Calculated properties

| Formula | System | Theory | Remark | Result |
|---|---|---|---|---|
| isolated neutral Ne–Ge atom pair | lowest electronic state found, positive if the Ge end is positive | scalar-relativistic r2SCAN | - | dipole moment (0.45 Å apart) 0.99 D; dipole moment (0.5 Å apart) -0.02 D; dipole moment (0.6 Å apart) -2.97 D; dipole moment (0.7 Å apart) -3.66 D; dipole moment (0.8 Å apart) -4.21 D; dipole moment (0.9 Å apart) -4.16 D |
| anatase TiO$_{2}$(101) with 7.8 HF per nm² adsorbed on the clean surface | 1.16 nm² cell | r2SCAN+rVV10 | a rebuilt layer, which a real surface needn't reach | highest occupied level of the slab's upper half (relative to vacuum) -8.06 eV; lowest unoccupied level of the slab's upper half (relative to vacuum) -5.34 eV |